| Formula | Symmetry | Functional | V/N [Å^3/atom] |
|---|---|---|---|
| HfFe4Si3 | No. 123 | SevenNet-0 (machine-learned potential) | 11.7 |